Calculated properties

free-standing HfO₂ slab (parent phase: polar orthorhombic Pca21, orientation: (111), cation layers: 5), polarization along c, per 45 Å² cell: 3 H₂O on each side, 1 H⁺ removed from the positive side and added to the negative side by r2SCAN+rVV10 (remark: the same calculation in HSE06 missed its lab check; sensitive to the arrangement of H; the k-mesh can miss a band edge) => IE from the bulk valence band edge (P⁺ face) 7.05 eV, bulk-referenced ionization potential of the negatively polarized surface 6.08 eV
a-InGaZnO₄ (cooling rate 3 K/ps), H atom (of a hydroxyl; nearest O at 0.981 and 1.80 Å; its O has In at 2.08 Å (which has 6 O), In at 2.16 Å (5 O)) at interstitial H (charge -1; as a hydroxyl; nearest metals Ga at 2.4 Å, Ga at 2.4 Å, In at 2.6 Å, In at 2.7 Å and In at 2.9 Å) by HSE06 on r2SCAN geometries (remark: such values missed their lab check, which had only other elements; a learned potential made the glass; metals trap two of the electrons, and in HSE06 such forms are almost never as stable as charge +1) => ²H quadrupolar coupling constant (C_Q) 0.238 MHz, quadrupolar asymmetry 0.08
twin boundary in TaN (WC-type, twin plane (20-23)) by LAK + Landauer transport (remark: the same calculation in r2SCAN missed its lab check on pure metals' clean boundaries; a lower structure may exist; sensitive to the cell, as the crystal has few channels) => ASR (area-specific resistance) 86.6 fΩ m², mean electron reflectivity 66.3 %, G/A (Landauer) 0.007653 ×10¹⁵ S/m²
(101) surface of α-cristobalite SiO₂ bearing 2.4 trimethylsiloxy and 2.4 OH groups per square nanometer, C atom (in C5H2F6O2; bonded to 2 C and O) of reacted hexafluoroacetylacetone (enol) (turned into C6H5F6O2 (with CH3 from the slab, on Si)), areal coverage of 0.61 per square nanometer by HSE06 ΔSCF on r2SCAN+rVV10 geometries (remark: not checked against measurements; one of several forms of this termination; other products may be lower) => change in carbon 1s binding energy from that of carbon bonded to O and 2 C in gaseous hexafluoroacetylacetone at heavy-atom distances of 1.23, 1.43 and 1.54 Å -2.82 eV
amorphous indium gallium zinc oxide with an atomic ratio of In:Ga:Zn = 3:1:2, In atom (with a share of the trapped electrons; neighbours O at 2.14, 2.15, 2.19, 2.25 and 2.41 Å; nearest metal In at 2.85 Å; 1.7 Å from the defect) at an O vacancy (charge 0; the missing O was bonded to 2 In, 1 Ga and 1 Zn; nearest metals In at 1.5 Å, In at 1.7 Å, Ga at 2.3 Å, Zn at 2.9 Å and Ga at 3.4 Å) by LAK on r2SCAN geometries (remark: such values missed their lab check, which had only other elements; a learned potential made the glass; includes a lasting rearrangement of the glass) => QCC C_Q for In-115 -134 MHz, quadrupolar asymmetry 0.64
cubic nickel silicide NiSi₂ [Fm-3m, cubic], substitutional Ge impurity at the Si site by DFT-PBEsol (remark: not checked against measurements; the real crystal may never be dilute in its defects) => ΔE_f relative to the most stable Ge site (Ni-rich limit set by E_f = 0 for a native defect) 0.00 eV, ΔE_f relative to the most stable Ge site (Si-rich limit set by E_f = 0 for a native defect) 0.00 eV, formation energy relative to the most stable Ge site, at the midpoint of the chemical potential range 0.00 eV
gas-phase reaction Sc(OEt)3 + NH3 → Sc(NH2)(OEt)2 + EtOH by PBE0-D3(BJ) => absolute value of the TS imaginary frequency 573 cm^-1, d(N-H) of the breaking bond in the transition state 1.460 angstrom, d(Sc-O) of the breaking bond in the transition state 2.140 angstrom, R_TS(O-H) for bond formation 1.113 angstrom, R_TS(Sc-N) for bond formation 2.142 angstrom
gas-phase silyl group transfer between InF₃ and SiH₄ producing In(SiH₃)F₂ and HF by ωB97M-V//ωB97X-D3(BJ) => transmission coefficient κ (Eckart tunneling, highest TS, 100 °C) 3.4, transmission coefficient κ (Eckart tunneling, highest TS, 200 °C) 2, transmission coefficient κ (Eckart tunneling, highest TS, 300 °C) 1.6, transmission coefficient κ (Eckart tunneling, highest TS, 400 °C) 1.4
gas-phase reaction GaMe3(OH2) → GaMe3 + H2O by CCSD(T)//PBE0-D3(BJ) => bond dissociation enthalpy at 298 K 37.8 kJ/mol
amorphous Ga-Zn-O with Ga:Zn = 5:1, 14 O atoms (those within 4 Å of the defect) at interstitial H (charge -1; as H on metal; nearest metals Ga at 1.6 Å, Ga at 2.4 Å, Ga at 2.9 Å, Ga at 3.0 Å and Zn at 3.1 Å) by DFT (r2SCAN) (remark: not checked against measurements; a learned potential made the glass; usually not the lowest form at this charge; without the cell's charged background, about 0.2 eV higher per unit of positive charge) => mean O 1s ΔBE (initial state, same atoms, defective minus defect-free) -0.21 eV
pristine Si(100) in the p(2×2) buckled-dimer reconstruction after an uptake of 3.4 H atoms nm⁻², recoil ejection of SiH from the surface, 1.18 nm² cell, 0 K, one simulation of a 9.649 eV kick along the outward normal to the whole SiH unit, which is anchored by 3 Si-Si bonds and whose Si sits 1.39 Å below the top atom by r2SCAN molecular dynamics => restoring force on SiH at 76.25 fs 0.45 eV/Å, restoring force on SiH at 94.46 fs 0.51 eV/Å, restoring force on SiH at 115.8 fs 0.41 eV/Å
reaction HF* → F* + H* on Mo/Si-terminated tetragonal MoSi2(110) by optB88-vdW//rev-vdW-DF2 (remark: the same calculation in rev-vdW-DF2 missed its lab check) => activation energy (E_a) relative to the adsorbed reactant state 0.37 eV, transition-state level on the energy profile, with the gas-phase reactant as zero 0.00 eV
hydroxyl-terminated α-Al₂O₃(0001) (15.3 μ-OH/nm²), band of the O-H stretch of OH bonded to two Al (the higher in wavenumber of 2 such; 3 modes per cell) at the reacting site before the step O-H* + HfI4 → O-HfI3* + HI, 1.4 nm² per periodic cell by rev-vdW-DF2 => mean bond distance of the stretching bonds 0.968 angstrom
cassiterite (SnO₂), substitutional Sr impurity at the Sn site by DD-RSH-CAM (remark: the host's gap may be too wide) => transition level (2+/4+) above E_v 0.42 eV, transition level (2+/4+) below E_c 3.72 eV, double donor level (1+/2+) above E_v 1.54 eV, double donor level (1+/2+) below E_c 2.61 eV, transition level (1-/1+) above E_v 1.60 eV, transition level (1-/1+) below E_c 2.54 eV
amorphous In-Ga oxide (In:Ga = 3:1), In atom (bonded to 5 O; 3.00 Å from the defect) at interstitial H (charge -1; as H on metal; nearest metals In at 1.8 Å, In at 2.0 Å, Ga at 2.8 Å, In at 3.0 Å and Ga at 3.7 Å) by HSE06 on r2SCAN geometries (remark: such values missed their lab check, which had only other elements; a learned potential made the glass; usually not the lowest form at this charge) => QCC C_Q for In-115 321 MHz
polar orthorhombic (Pca21) HfO2 with Al on 12.5% of the cation sites and compensating vacancies on 3.12% of the O sites, (111) film at 0% biaxial strain, one quasi-random Hf28Al4O62 cell, single domain, axis 1 the long one and 3 along the polarization as counted from fluorite by DFT (r2SCAN) (remark: not checked against measurements; a more distorted form of the stress-free polar phase is lower) => d33,eff of a clamped film along the film normal -2.74 pm/V
WAlB MAB phase, r2SCAN cell and atomic positions, with b > a > c by DFT-PBEsol => average carrier speed at the Fermi level 5.52 ×10⁵ m/s
aqueous [Fe(NH₂OH)₂(H₂O)₄]²⁺ ion, octahedral, quintet, ligand bound by 2 O on N, protonated at amine N ×2; ligand, in any protonation state: hydroxylamine by B3LYP-D4/C-PCM with no outer waters => highest harmonic frequency 3834 cm^-1
amorphous BN with sp² bonding, one NH3 molecule, at one cell's bottleneck, in a ring of 7 B and 7 N atoms, centred 1.29 Å from the nearest atom of the undisturbed glass, closest contact N to B 1.45 Å by r2SCAN on r2SCAN+rVV10 geometries (remark: not checked against measurements; the glass is a bond-switching model; bonds of the glass change; for the intact gas, which may also react with the glass; a lower path may be missing) => activation energy for permeation, from the gas phase to the top of the easiest path through the glass 3.29 eV, diffusion energy barrier ΔE_diff (top of the easiest pathway through the glass, with the lowest-energy site as zero) 4.44 eV
Si at the Σ13 (31-40)[0001] symmetric tilt grain boundary in hcp Ru, on a Ru site at a distance of 0.7 Å from the grain boundary plane, 1 solute atom per 0.83 nm² of boundary by DFT (r2SCAN) (remark: this method missed its lab check) => E_seg relative to a substitutional site in bulk Ru (negative if bound) -0.66 eV
an isolated pair of neutral Mg and Bi atoms, lowest electronic state found, relative to the separate atoms by scalar-relativistic PBE0 (remark: not checked against measurements; lacks spin-orbit coupling, which matters here) => two-body interaction energy at 1.6 Å separation 13.36 eV, two-body interaction energy at 1.8 Å separation 6.325 eV, two-body interaction energy at 2 Å separation 2.676 eV, two-body interaction energy at 2.2 Å separation 0.860 eV, two-body interaction energy at 2.4 Å separation 0.066 eV, two-body interaction energy at 2.6 Å separation -0.317 eV
N2O adsorbed on Cu(111) by detailed balance with unit sticking on r2SCAN+rVV10//rev-vdW-DF2 (remark: the same calculation in rev-vdW-DF2 missed its lab check on binding energies) => log10 of the rate constant for desorption in s⁻¹ at 200 °C 12.1, log10 of the rate constant for desorption in s⁻¹ at 300 °C 12.3, log10 of the rate constant for desorption in s⁻¹ at 400 °C 12.5
the aqueous equilibrium [Co(H2O)6]²⁺ + H2P2O7²⁻ ⇌ [Co(H2P2O7)(H2O)4] + 2 H2O, ligand, in any protonation state: pyrophosphate by r2SCAN-D4/SMD//B3LYP-D4 with 12 explicit outer waters (remark: the same calculation in ωB97M-V/SMD missed its lab check; the method's mean absolute error on like measurements is 1.9 log units) => log stability constant (log₁₀ K) at 25 °C 2.4
cleavage of the Ru(CO)₂(OH₂)–CO bond in gas-phase Ru(CO)₃(OH₂) by B2GP-PLYP-D3(BJ)//ωB97X-D3(BJ) (remark: not checked against measurements) => 0 K bond dissociation energy 1.63 eV